formula	space group	case	experiment	functional	result
Sc3IrZn2(11-20) surface	P-3m1	-	-	r²SCAN	surface energy 1.52 J/m2
ordered Mg0.75Zn0.25O	Pm-3m	-	-	Boltzmann equation in r2SCAN	share of the lattice thermal conductivity that is tunnelling between modes at 300 K by the Boltzmann equation in r2SCAN 2.68 %; ratio of the best direction's lattice thermal conductivity to the worst's at 300 K by the Boltzmann equation in r2SCAN 1.00; lattice thermal conductivity in r2SCAN at 300 K in the worst direction 23.2 W/(m K); mean width of the phonons, as a share of their frequency, at 300 K by the Boltzmann equation in r2SCAN 1.51 %; mean lattice thermal conductivity at 300 K by the Boltzmann equation in r2SCAN 23.15 W/(m K)
monoclinic UFeGe	-	-	-	r²SCAN	width of the hyperbolic range of photon energy 0.00 eV; chroma C* 4; lightness L* 77; redness a* 0.00; yellowness b* 4; least plasma energy over polarisations 0.78 eV
CsBrF6(11-20) surface	R-3	-	-	r2SCAN+rVV10	ionization energy 8.25 eV
YZrFe4	F-43m	-	-	r²SCAN	net magnetic moment 1.16 μB/atom
hexagonal Mn3Ge(10-10) surface	-	-	-	r²SCAN	work function 4.21 eV
Sr2TeBr2	R-3m	-	-	r2SCAN+rVV10	lattice thermal conductivity along a at 300 K by the Boltzmann equation in r2SCAN 3.10 W/(m K); lattice thermal conductivity along b at 300 K by the Boltzmann equation in r2SCAN 3.10 W/(m K); lattice thermal conductivity along c at 300 K by the Boltzmann equation in r2SCAN 0.74 W/(m K); free path beyond which half of the heat is carried at 300 K by the Boltzmann equation in r2SCAN 24.3 nm; mean lattice thermal conductivity with one isotope of each element at 300 K by the Boltzmann equation in r2SCAN 2.33 W/(m K); share of the heat-carrying phonons' scattering that is by four-phonon collisions at 300 K by the Boltzmann equation in r2SCAN 13.8 %
NiNb2O4(SeO3)2	P-1	-	-	r2SCAN+U	shear modulus 45 GPa; Young's modulus 110 GPa
Ba2ZnWO6	Fm-3m	temperature: 300, mass of: W, mass: 92.9	-	Boltzmann equation in r2SCAN, with W's mass set to 92.9	mean lattice thermal conductivity at 300 K by the Boltzmann equation in r2SCAN, with one element's mass changed 4.31 W/(m K); lattice thermal conductivity in its best direction at 300 K by the Boltzmann equation in r2SCAN, with one element's mass changed 4.31 W/(m K); lattice thermal conductivity in its worst direction at 300 K by the Boltzmann equation in r2SCAN, with one element's mass changed 4.31 W/(m K); ratio of the best direction's lattice thermal conductivity to the worst's at 300 K by the Boltzmann equation in r2SCAN, with one element's mass changed 1.00; mean lattice thermal conductivity with one isotope of each element at 300 K by the Boltzmann equation in r2SCAN, with one element's mass changed 4.35 W/(m K); mean width of the phonons, as a share of their frequency, at 300 K by the Boltzmann equation in r2SCAN, with one element's mass changed 2.34 %
Ir2NbAl	Fm-3m	-	-	GGA-PBEsol	density 13.92 g/cm³; energy above competing phases 298 meV/atom; states at Fermi level 1.58 per eV per atom
NiGeF6	R-3	-	-	r2SCAN+U	shear modulus 41 GPa; Young's modulus 92 GPa
trigonal Mg3As2	-	-	Mg3As2 (Mn2O3 type, Ia-3): density = 3.148 g/cm³	r²SCAN	density 3.49 g/cm³; energy above competing phases 31 meV/atom; cohesive energy 2.94 eV/atom